Computed values

Rh2Te (No. 139)
functional: r²SCAN
ΔHf: -0.2 eV per atom

AgMn4O8 (No. 10)
functional: r²SCAN
ΔHf: -1.8 eV per atom

La4Sn3GeO14 (R-3m)
functional: r²SCAN
ΔHf: -2.8 eV per atom

Ag2TiS3 (No. 157)
functional: r2SCAN+rVV10
ΔHf: -0.8 eV per atom

K2AgAuS2 (No. 14)
functional: r2SCANh
ΔHf: -0.9 eV per atom

Bi2SeS2 (No. 160)
functional: r²SCAN
ΔHf: -0.4 eV per atom

Pt5SbSe3 (No. 7)
functional: r²SCAN
ΔHf: -0.4 eV per atom

Na2Sn2S3 (No. 199)
functional: r²SCAN
ΔHf: -0.8 eV per atom

alpha-antimony(III) telluride
functional: r2SCAN+D4
ΔHf: -0.1 eV per atom
experiment: formation enthalpy = -56.5 kJ/mol (rhombohedral, 298 K)

ZrRuZnSn (No. 216)
functional: r2SCAN+rVV10
ΔHf: -0.3 eV per atom

Hf2TiO6 (No. 15)
functional: r²SCAN
ΔHf: -3.6 eV per atom

BaZrO(TeO3)2 (Ama2)
functional: r2SCAN+rVV10
ΔHf: -2.3 eV per atom